Calculated properties

monoclinic Al$_{5}$GaPAs$_{2}$Sb$_{3}$ in Cm, #8 / SevenNet-0 (machine-learned potential) / ΔH$_{f}$ -0.3 eV atom⁻¹
monoclinic NaCa$_{2}$Fe$_{2}$N$_{3}$ in Cc, #9 / r2SCAN meta-GGA (remark: doubtful) / ΔH$_{f}$ -0.6 eV atom⁻¹
orthorhombic Ti$_{2}$ZrTaW$_{4}$Si$_{4}$ in Amm2, #38 / DFT (PBEsol) / ΔH$_{f}$ -0.5 eV atom⁻¹
tetragonal Cu$_{2}$PbAs$_{2}$ in I$\bar{4}$2d, #122 / MS2 / ΔH$_{f}$ 0.3 eV atom⁻¹
cubic PdSi in F$\bar{4}$3m, #216 / PET-OMat-S (machine-learned potential) / ΔH$_{f}$ -0.1 eV atom⁻¹; vs experiment: PdSi (Pnma): formation enthalpy -57.7 kJ/mol, or -0.299 eV/atom (298 K)
tetragonal Ti$_{4}$Pd in I4/mmm, #139 / DFT (PBEsol) / ΔH$_{f}$ -0.2 eV atom⁻¹
trigonal MgIr$_{2}$Sn$_{2}$ in P$\bar{3}$m1, #164 / OFR2 / ΔH$_{f}$ -0.3 eV atom⁻¹
orthorhombic FeMn$_{2}$Si$_{2}$ in Immm, #71 / DFT (PBEsol) / ΔH$_{f}$ -0.3 eV atom⁻¹
trigonal CsRbCdFeH$_{6}$ in P3m1, #156 / r2SCAN meta-GGA / ΔH$_{f}$ -0.2 eV atom⁻¹
monoclinic K$_{2}$Te$_{5}$ in C2/m, #12 / r2SCAN meta-GGA / ΔH$_{f}$ -0.6 eV atom⁻¹
monoclinic Ba$_{2}$Rh$_{2}$Zn in C2/c, #15 / DFT-LDA (remark: doubtful: it includes the strain energy of another functional's geometry) / ΔH$_{f}$ -0.3 eV atom⁻¹
Ag2AuGa4 in C2/m / HSE06 hybrid DFT (remark: doubtful: it includes the strain energy of another functional's geometry) / ΔH$_{f}$ 0.0 eV atom⁻¹
orthorhombic CdAlH$_{5}$ in Immm, #71 / PET-MAD-S 1.6 (machine-learned potential) / ΔH$_{f}$ 0.1 eV atom⁻¹
monoclinic Ag$_{5}$Tl$_{3}$ in C2/m, #12 / SG4 (remark: doubtful: it includes the strain energy of another functional's geometry) / ΔH$_{f}$ 0.1 eV atom⁻¹
orthorhombic Ga$_{4}$PAs$_{3}$ in Amm2, #38 / PET-OMAD-S (machine-learned potential) / ΔH$_{f}$ -0.3 eV atom⁻¹
Mg2BO3F in R-3c / DFT (PBEsol) / ΔH$_{f}$ -2.8 eV atom⁻¹
rhombohedral Ca$_{2}$Zn$_{3}$S$_{3}$Te$_{2}$ in R3m, #160 / r2SCAN+rVV10 / ΔH$_{f}$ -1.2 eV atom⁻¹
Mo2NbTe6 in C2/m / optB88-vdW (remark: doubtful: it includes the strain energy of another functional's geometry) / ΔH$_{f}$ -0.2 eV atom⁻¹
tetragonal Sr$_{2}$LaO$_{3}$F in P4/nmm, #129 / DFT (PBEsol) / ΔH$_{f}$ -3.0 eV atom⁻¹
Ti6SnBi2 in P-62m / DFT (PBEsol) / ΔH$_{f}$ -0.2 eV atom⁻¹
monoclinic Ag$_{2}$NiAu$_{9}$ in C2/m, #12 / WC (remark: doubtful: it includes the strain energy of another functional's geometry) / ΔH$_{f}$ 0.0 eV atom⁻¹
triclinic Ba$_{2}$OHI in P$\bar{1}$, #2, P$\bar{1}$ ordering, 57% unlike pairs / r2SCAN meta-GGA / ΔH$_{f}$ -2.1 eV atom⁻¹
ReCu2Zn in P4/mmm / MACE-MPA-0 (machine-learned potential) / ΔH$_{f}$ 0.1 eV atom⁻¹
orthorhombic TiRuAs$_{2}$O$_{8}$ in Amm2, #38 / r2SCAN meta-GGA / ΔH$_{f}$ -1.4 eV atom⁻¹